Calculated properties

| compound | space group | theory | formation energy per atom [eV per atom] |
|---|---|---|---|
| BaFe2S4 | I422 | r2SCAN | -1.17 |